Calculated properties

reaction Ru(cymene)(chd)* + O* → Ru(cyclo[C(CH(CH3)2)CHCHC(CH2)CHCH])(chd)* + OH* on Ru(0001), chd: 1,3-cyclohexadiene, cymene: p-cymene by harmonic transition-state theory on optB88-vdW//rev-vdW-DF2 (remark: the same calculation in rev-vdW-DF2 missed its lab check on barriers; an adsorbate's ring lies on the surface, and has nearly left its metal) → log10 of the backward rate constant in s⁻¹ (300 °C, per site at unit coverages) -15.8